Computed values

formula	system	theory	remark	⁹¹Zr Fermi contact term A_iso [MHz]
baddeleyite (ZrO2)	lanthanum atom occupying a zirconium lattice site, charge 0, spin 1/2, about C1 symmetry, nucleus: Zr with 7 O at 2.03 to 2.47 Å, 2.05 Å from the atom with the most spin	DD-PBE0 on HSE06 geometries	a lower, rearranged state exists; the isotropic part is numerically unsure by about 3 MHz; the isotropic part lacks core polarization	13.2